compound, symmetry, case, method, remark, result
excess carbon atom in a-Ta₅₀C₂₅N₂₅, -, "one amorphous cell, energetically most favourable site, Ta 2.07 Å, Ta 2.28 Å, Ta 2.31 Å, Ta 2.35 Å, Ta 2.44 Å nearby, zero-point energy excluded", PBEsol on rescaled r2SCAN geometries, "not checked against measurements; a most stable site has a host atom moved to another place, and a lower one may have been missed; a learned potential made the glass", "ΔE_sol per atom at the most stable site, referenced to diamond -0.14 eV"
polar orthorhombic (Pca21) ZrO₂ with Y on 12.5% of the cation sites and compensating vacancies on 3.12% of the O sites, -, "film constrained in plane to the (111) net of the polar phase, biaxially strained by +2%, own lowest-energy orientation, alloy modeled by one Zr₂₈Y₄O₆₂ SQS", r2SCAN, not checked against measurements; the polar phase is strongly distorted; a more distorted form of the stress-free polar phase is lower; the best-oriented polar phase is strongly distorted, energy relative to the polar o-phase (Pca2_1) film 0.0 meV per formula unit
c-Si, -, "Al at a substitutional site complexed with Al at a substitutional site (Al_{Si}–Al_{Si}), M_tot = 1 μ_B at q = -1, M_tot = 0 μ_B at q = -2", HISS, the pair isn't bound at some charges; such values missed their lab check, "vertical defect-to-conduction-band transition energy, initial charge -2 0.34 eV; photon energy of vertical emission on hole capture at charge -2, if radiative 1.08 eV"
β-Si₃N₄, "P6₃/m, No. 176", "Fe interstitial defect (Feᵢ), charge q = 0, 2S = 2, n_def = 1×10²⁰ cm⁻³, direction-averaged", PBEsol (partly with r2SCAN force constants) + T-matrix and Boltzmann transport, "the same calculation in r2SCAN missed its lab check; leaves out scattering by the defect's spin or reorientation; may not be converged in the phonon mesh; this method makes the pure crystal's conductivity far too high; rough, as an atom is too loosely held to be harmonic", "k_L (T = 300 K, boundary scattering length 20 nm) 18.6 W m-1 K-1; k_L (T = 300 K, boundary scattering length 100 nm) 40.0 W m-1 K-1; k_L (T = 300 K, boundary scattering length 1000 nm) 72.5 W m-1 K-1"
CCHCHO* dissociation to CHCHC* + O* at the (111) surface of platinum, -, -, rev-vdW-DF2, not checked against measurements, ΔE of reaction with adsorbates at infinite separation 0.84 eV
polar orthorhombic (Pca21) Hf₀.₅Zr₀.₅O₂ with Ge on 3.12% of the cation sites and Ce on 3.12% of the cation sites, -, "zero stress, single Hf₁₅Zr₁₅GeCeO₆₄ SQS, single domain, axis 1 ∥ long axis, axis 3 ∥ P (fluorite reference)", r2SCAN+rVV10, -, "clamped-ion piezoelectric stress constant e33 0.62 C/m²; e33 − e33^(0), with e33^(0) the clamped-ion term -2.24 C/m²; clamped-ion elastic stiffness C33 437 GPa"
Ni(CH₃)Cl adsorbed on the Al-terminated NiAl(100) surface, -, -, RPBE//rev-vdW-DF2, the same calculation in rev-vdW-DF2 missed its lab check, "ΔE_form (ref. Ni(s), CH₄(g), HCl(g), H₂(g)) -1.68 eV"
hexagonal V₂AlC, "P6₃/mmc, No. 194", "Zr diffusing by the vacancy mechanism, substitutional on the Al site, paired with V_Al", r2SCAN, not checked against measurements; an upper bound; activation energies built on it missed their lab check, "in-plane migration barrier, (001) plane 0.92 eV; E_saddle,max (solute hops) − E_min (solute–vacancy pair) 0.78 eV"
bixbyite In₂O₃, "Ia3̄, No. 206", "Ga substitutional on In complexed with a Mo substitutional on In (Ga_{In}–Mo_{In}), energetically preferred configuration in each charge state", r2SCAN, the supercell may bias an open shell's anisotropy; not checked against measurements, "lowest eigenvalue of the elastic dipole tensor in charge state +2, with the Fermi level at the VBM (positive for lattice expansion) -12.4 eV; second-largest principal value of the elastic dipole tensor P_ij at q = +2 with the Fermi level at the valence band edge (positive sign for expansion) -11.2 eV; highest principal component of the elastic dipole tensor, P_max (charge state +2, Fermi level at the valence band maximum, positive for expansion of the host) -8.2 eV"
a-Ga₂O₃, -, "Ga atom (with a share of the trapped electrons; neighbours O at 1.86, 1.94, 1.98 and 2.26 Å; nearest metal Ga at 2.53 Å; 1.81 Å from the defect) at an O vacancy with one H 3.0 Å away (charge -1; as H on metal; the missing O was bonded to 3 Ga; the metals nearest to the vacant site are Ga at 1.5 Å, Ga at 1.8 Å, Ga at 2.3 Å, Ga at 3.2 Å and Ga at 3.5 Å)", LAK on r2SCAN geometries, "such values missed their lab check; a learned potential made the glass; metals trap two of the electrons; the sign means little, as η is near 1", ⁷¹Ga quadrupole coupling constant (C_Q) 13.1 MHz; electric field gradient asymmetry parameter 0.92
amorphous In-Ga-Zn-O (In:Ga:Zn = 1:1:2), -, "O atom (bonded to 1 In and 2 Ga; 3.12 Å from the defect) at an O vacancy with one H 3.7 Å away (charge -1; as H on metal; the missing O was bonded to 2 Ga and 1 Zn; the metals nearest to the vacant site are Zn at 1.4 Å, In at 1.9 Å, Zn at 2.3 Å, Ga at 3.0 Å and Zn at 3.3 Å)", r2SCAN, "such values missed their lab check; a learned potential made the glass; metals trap two of the electrons, and in HSE06 such forms are almost never as stable as charge +1", ¹⁷O C_Q 4.95 MHz; electric field gradient asymmetry parameter 0.41
(101) face of α-cristobalite (SiO₂) bearing 4.9 single silanols (≡Si–OH) per square nanometre, -, "reaction O-H* + SiH3(NEt2) → O-SiH3* + HNEt2 (first ligand exchange), simulation cell of area 1.63 nm²", HSE06-D3(BJ)//r2SCAN+rVV10, not checked against measurements, binding energy of the reactant to the surface (negative if bound) -0.84 eV; E_rxn (non-interacting reactants to non-interacting products) -0.69 eV; E(separated products) − E(separated reactants) at the best site found -0.76 eV; E(adsorbed products before desorption) − E(separated reactants) -1.41 eV; desorption energy of the gaseous byproduct 0.72 eV
As₂Se₃ (amorphous), -, "one CO molecule, single-cell bottleneck, center-to-nearest-atom distance 2.24 Å in the pristine glass, closest approach 2.77 Å between C and As", transition-state theory on r2SCAN+rVV10, "not checked against measurements; a learned potential made the glass; one of the path's saddles is unconfirmed, so the barrier may be too low; a lower path may be missing; uncertain by an order of magnitude or more; a real film may be far more permeable", "cell-specific log10 permeability (mol/(m s Pa), dilute gas, T = 25 °C) -30.5; cell-specific log10 permeability (mol/(m s Pa), dilute gas, T = 200 °C) -24.7; cell-specific log10 permeability (mol/(m s Pa), dilute gas, T = 400 °C) -21.7"
a-In-Ga-O (cation ratio In:Ga = 2:1), -, "O atom (neighbours Ga at 1.92 Å (which has 4 O), Ga at 1.93 Å (6 O), In at 2.23 Å (4 O), In at 2.62 Å (7 O); 2.34 Å from the defect) at an O vacancy (charge 0; the missing O was bonded to 2 In and 1 Ga; nearest metals In at 1.5 Å, In at 1.8 Å, Ga at 1.9 Å, Ga at 3.5 Å and In at 3.6 Å), broadening = 1 eV, energy calibrated to expt. ZnO peak", LAK with a full core hole on r2SCAN geometries, such values missed their lab check; a learned potential made the glass, photon energy at which the O K-edge absorption cross section first reaches 0.25 Mb 531.77 eV; centroid energy of the O K-edge absorption spectrum between 528 and 548 eV 538.66 eV; O K-edge XANES peak energy (peak 1 of 3) 534.1 eV; O K-edge photoabsorption peak location (no. 2 of 3) 538.8 eV; photon energy at the 3rd of 3 O K-edge absorption maxima 544.5 eV
reaction Ru(dmpd)2* → Ru(dmpd)* + dmpd* on Ru(0001) precovered with 1.3 dmpd per nm², -, "1.59 nm² cell, dmpd: 2,4-dimethylpentadienyl", RPBE//rev-vdW-DF2, the clean surface's value is doubtful; the clean surface was searched harder than the layer; the saddle is mainly another motion than the bond's breaking; it binds differently on the clean surface, "transition-state destabilisation relative to the clean surface, both energies referenced to the gas (positive = less stable) 1.85 eV"
ZrB2, P6/mmm, "Fe on Zr's site, rich limits set by the pure elements or spontaneous vacancies, ignoring other compounds", r2SCAN, not checked against measurements; may not be converged with the cell's size, "solution energy of Fe under Zr-rich conditions, relative to bulk Fe 3.98 eV; solution energy of Fe under B-rich conditions, relative to bulk Fe 0.78 eV"